Calculated properties

| formula | symmetry | functional | result |
|---|---|---|---|
| Bi2FeO(SeO3)2Cl3 | P2_1/m | r2SCAN+U+rVV10 | iron electric field gradient (V_zz) -3.82 ×10²¹ V/m²; electric field gradient asymmetry η at the iron nucleus 0.65 |
| Cs2ScBr5 | I4mm | r2SCAN+rVV10 | cesium electric field gradient (V_zz) 2.64 ×10²¹ V/m²; electric field gradient asymmetry η at the cesium nucleus 0.27; abs(C_Q) for Cs 0.219 MHz; highest nuclear quadrupole resonance frequency of cesium 0.047 MHz; scandium electric field gradient (V_zz) 3.26 ×10²¹ V/m²; electric field gradient asymmetry η at the scandium nucleus 0.00 |
| Ti4AgC3 | P6_3/mmc | r2SCAN | silver electric field gradient (V_zz) -8.96 ×10²¹ V/m²; electric field gradient asymmetry η at the silver nucleus 0.00 |
| In2Mo15Se19 | R-3c | r2SCAN | indium electric field gradient (V_zz) 2.07 ×10²¹ V/m²; electric field gradient asymmetry η at the indium nucleus 0.00; abs(C_Q) for In 38.7 MHz; highest nuclear quadrupole resonance frequency of indium 6.45 MHz |